Simulation summary

r2SCAN+rVV10 gives bis(1-dimethylamino-2-propoxo)nickel adsorbed on hydroxylated α-Al2O3(0001), with 15.3 bridging OH per nm² (coverage 0.73 per nm², intact) a surface preparation energy (distortion to the adsorption geometry) of 0.12 eV, an adsorbate strain energy (distortion/interaction analysis) of 0.16 eV, an interaction energy (E_int) of the distorted fragments, adsorbate and surface of -1.62 eV and a non-local dispersion part of the adsorption energy of -0.80 eV.
r2SCAN+rVV10 gives HNMe2 adsorbed on chlorinated rutile TiO2(110), with 2.6 terminal Cl and 2.6 bridging Cl per nm² (molecularly adsorbed at 0.87 per nm²) a surface preparation energy (distortion to the adsorption geometry) of 0.51 eV, an adsorbate strain energy (distortion/interaction analysis) of 0.09 eV, an interaction energy (E_int) of the distorted fragments, adsorbate and surface of -2.23 eV and a non-local dispersion part of the adsorption energy of -0.42 eV.
r2SCAN+rVV10 predicts that acetylacetone (enol) adsorbed on bare Rh(111) (molecularly adsorbed at 1.01 per nm²) has a surface preparation energy (distortion to the adsorption geometry) of 0.30 eV, an adsorbate strain energy (distortion/interaction analysis) of 1.74 eV, an interaction energy (E_int) of the distorted fragments, adsorbate and surface of -4.05 eV and a non-local dispersion part of the adsorption energy of -0.77 eV.
r2SCAN+rVV10 gives MgCp2 adsorbed on Ge(100)-(2×1), with one Cl on each dimer atom (molecularly adsorbed at 0.78 per nm²) (remark: at best metastable, as a reacted form is lower in r2SCAN+rVV10) a surface preparation energy (distortion to the adsorption geometry) of 0.00 eV, an adsorbate strain energy (distortion/interaction analysis) of 0.00 eV, an interaction energy (E_int) of the distorted fragments, adsorbate and surface of -0.50 eV and a non-local dispersion part of the adsorption energy of -0.35 eV.